DFT results

## Sc$_8$Co$_2$Sn (space group #12)
DFT-r2SCAN results
volume: 21.5 Å³/atom

## BaNi2In (space group Pmma)
DFT-r2SCAN results
volume: 22.0 Å³/atom

## Ag12InAl3 (space group P4/mmm)
DFT-r2SCAN results
volume: 17.1 Å³/atom

## C12H11N3 (space group P21)
r2SCAN+rVV10 results
volume: 9.3 Å³/atom

## BiTi4S8 (space group C2)
DFT-r2SCAN results
volume: 21.5 Å³/atom

## LiCdScF$_6$ (space group #163)
DFT-r2SCAN results
volume: 12.6 Å³/atom

## Sr2RhPt3As4 (space group P-4m2)
DFT-r2SCAN results
volume: 19.8 Å³/atom

## Y$_2$Co$_{15}$Al$_2$ (space group #166)
DFT-r2SCAN results
volume: 12.9 Å³/atom

## Fr$_2$NaAsF$_6$ (space group #225)
DFT-r2SCAN results
volume: 18.2 Å³/atom

## Ca$_5$Y (space group #10)
DFT-r2SCAN results
volume: 41.2 Å³/atom

## C27H27NO4 (space group P1)
r2SCAN+rVV10 results
volume: 8.7 Å³/atom

## BaSrMgAsP (space group #36)
r2SCAN+rVV10 results
volume: 29.1 Å³/atom

## Nb$_6$MoZn (space group #139)
DFT-r2SCAN results
volume: 17.3 Å³/atom

## Pd$_2$SbTe$_2$ (space group #12)
DFT-r2SCAN results
volume: 23.2 Å³/atom

## NiCoSnF$_6$ (space group #149)
r2SCAN+U results
volume: 14.0 Å³/atom

## Ti$_6$ON$_2$ (space group #162)
DFT-r2SCAN results
volume: 12.3 Å³/atom